{"formula": "Mn2ClI5", "sg": "Amm2, #38", "xc": "HSE06", "largest atomic spin magnetic moment [Bohr magnetons]": 4.257}
{"formula": "(11-20)-oriented KRuTeO6 surface", "sg": "P312, #149", "case": "10.4 Å thick film", "xc": "r2SCAN", "remark": "not the ground state", "largest atomic spin magnetic moment [Bohr magnetons]": 1.700}